DFT results

pair of neutral N and In atoms in vacuum, lowest state found, φ defined by V(r) = (Z_1Z_2e²/4πε_0r)φ(r)
functional: scalar-relativistic r²SCAN
remark: not checked against measurements
ratio of the interatomic potential to the unscreened nuclear Coulomb repulsion at 1.6 Å: 0.000392
ratio of the interatomic potential to the unscreened nuclear Coulomb repulsion at 1.8 Å: -0.000418
ratio of the interatomic potential to the unscreened nuclear Coulomb repulsion at 2 Å: -0.000710

pair of neutral As and Te atoms in vacuum, lowest state found, φ defined by V(r) = (Z_1Z_2e²/4πε_0r)φ(r)
functional: scalar-relativistic r²SCAN
remark: not checked against measurements
ratio of the interatomic potential to the unscreened nuclear Coulomb repulsion at 0.8 Å: 0.0165
ratio of the interatomic potential to the unscreened nuclear Coulomb repulsion at 0.9 Å: 0.0114
ratio of the interatomic potential to the unscreened nuclear Coulomb repulsion at 1 Å: 0.00792
ratio of the interatomic potential to the unscreened nuclear Coulomb repulsion at 1.1 Å: 0.00561
ratio of the interatomic potential to the unscreened nuclear Coulomb repulsion at 1.2 Å: 0.00402
ratio of the interatomic potential to the unscreened nuclear Coulomb repulsion at 1.3 Å: 0.00288

pair of neutral In and W atoms in vacuum, lowest state found, φ defined by V(r) = (Z_1Z_2e²/4πε_0r)φ(r)
functional: scalar-relativistic r²SCAN
remark: not checked against measurements
ratio of the interatomic potential to the unscreened nuclear Coulomb repulsion at 0.4 Å: 0.0617
ratio of the interatomic potential to the unscreened nuclear Coulomb repulsion at 0.45 Å: 0.0478
ratio of the interatomic potential to the unscreened nuclear Coulomb repulsion at 0.5 Å: 0.0377
ratio of the interatomic potential to the unscreened nuclear Coulomb repulsion at 0.6 Å: 0.0246
ratio of the interatomic potential to the unscreened nuclear Coulomb repulsion at 0.7 Å: 0.0164
ratio of the interatomic potential to the unscreened nuclear Coulomb repulsion at 0.8 Å: 0.0110

pair of neutral Na and Ge atoms in vacuum, lowest state found, φ defined by V(r) = (Z_1Z_2e²/4πε_0r)φ(r)
functional: scalar-relativistic r²SCAN
remark: not checked against measurements
ratio of the interatomic potential to the unscreened nuclear Coulomb repulsion at 1 Å: 0.0111
ratio of the interatomic potential to the unscreened nuclear Coulomb repulsion at 1.1 Å: 0.00787
ratio of the interatomic potential to the unscreened nuclear Coulomb repulsion at 1.2 Å: 0.00573
ratio of the interatomic potential to the unscreened nuclear Coulomb repulsion at 1.3 Å: 0.00426
ratio of the interatomic potential to the unscreened nuclear Coulomb repulsion at 1.4 Å: 0.00320
ratio of the interatomic potential to the unscreened nuclear Coulomb repulsion at 1.5 Å: 0.00239

pair of neutral N and Pd atoms in vacuum, lowest state found, φ defined by V(r) = (Z_1Z_2e²/4πε_0r)φ(r)
functional: scalar-relativistic r²SCAN
remark: not checked against measurements
ratio of the interatomic potential to the unscreened nuclear Coulomb repulsion at 1.6 Å: -0.000733

pair of neutral Br and Os atoms in vacuum, lowest state found, φ defined by V(r) = (Z_1Z_2e²/4πε_0r)φ(r)
functional: scalar-relativistic r²SCAN
remark: not checked against measurements; lacks spin-orbit coupling, which matters here
ratio of the interatomic potential to the unscreened nuclear Coulomb repulsion at 1.8 Å: 5.99e-05
ratio of the interatomic potential to the unscreened nuclear Coulomb repulsion at 2 Å: -0.000115
ratio of the interatomic potential to the unscreened nuclear Coulomb repulsion at 2.2 Å: -0.000183

pair of neutral V and In atoms in vacuum, lowest state found, φ defined by V(r) = (Z_1Z_2e²/4πε_0r)φ(r)
functional: scalar-relativistic r²SCAN
remark: not checked against measurements
ratio of the interatomic potential to the unscreened nuclear Coulomb repulsion at 0.25 Å: 0.177
ratio of the interatomic potential to the unscreened nuclear Coulomb repulsion at 0.3 Å: 0.137
ratio of the interatomic potential to the unscreened nuclear Coulomb repulsion at 0.35 Å: 0.107
ratio of the interatomic potential to the unscreened nuclear Coulomb repulsion at 0.4 Å: 0.0859
ratio of the interatomic potential to the unscreened nuclear Coulomb repulsion at 0.45 Å: 0.0698
ratio of the interatomic potential to the unscreened nuclear Coulomb repulsion at 0.5 Å: 0.0576

pair of neutral Ar and W atoms in vacuum, lowest state found, φ defined by V(r) = (Z_1Z_2e²/4πε_0r)φ(r)
functional: scalar-relativistic r²SCAN
remark: not checked against measurements; lacks spin-orbit coupling, which matters here
ratio of the interatomic potential to the unscreened nuclear Coulomb repulsion at 1 Å: 0.00743
ratio of the interatomic potential to the unscreened nuclear Coulomb repulsion at 1.1 Å: 0.00534
ratio of the interatomic potential to the unscreened nuclear Coulomb repulsion at 1.2 Å: 0.00388
ratio of the interatomic potential to the unscreened nuclear Coulomb repulsion at 1.3 Å: 0.00283
ratio of the interatomic potential to the unscreened nuclear Coulomb repulsion at 1.4 Å: 0.00204
ratio of the interatomic potential to the unscreened nuclear Coulomb repulsion at 1.5 Å: 0.00147